Computed values

crystal, symmetry, functional, result
LaMoN3, P4mm, r2SCAN meta-GGA, ħω_p 1.65 eV; rms electron group velocity at E_F 3.59 ×10⁵ m/s; bulk resistivity × electron mean free path 83.2 ×10⁻¹⁶ Ω m²; min. plasma freq. 0.26 eV; highest plasma frequency ω_p in any direction 2.01 eV; figure of merit ρλ along the optimal transport axis 55.9 ×10⁻¹⁶ Ω m²
Ag4MgMo2Te8O24, P1, HSE06 hybrid DFT, computed band gap E_g 2.45 eV
LaSbO4, C2/c, r2SCAN meta-GGA, m_e* (3° from [001]) 0.40 m₀; b-axis electron effective mass 0.54 m₀; effective mass of conduction electrons along a direction inclined 3° to the reciprocal lattice vector a* 0.55 m₀
Ti4SnGeC2, P-6m2, r2SCAN meta-GGA, distance between the nearest titanium and carbon atoms 2.13 Å; distance between the nearest titanium and germanium atoms 2.74 Å; distance between the nearest titanium and tin atoms 2.95 Å